Computed values

Q: What does DFT-r2SCAN give for W2CoAg (space group Pmm2, orthorhombic) (pressure: 2 GPa)?
A: The density of states within about 0.2 eV of the Fermi level is 0.768 states/eV per atom and the mean Fermi velocity is 3.399 10⁵ m/s.

Task: estimate the DFT-r2SCAN result for Ti4GeC2P (space group P-6m2, hexagonal) (under uniaxial strain of +1% in the [11-20] direction, other dimensions fixed).
Answer: density of states within about 0.2 eV of the Fermi level 0.381 states/eV per atom, energy relative to the unstrained cell 1.219 meV/atom and uniaxial stress, positive in tension 3.074 GPa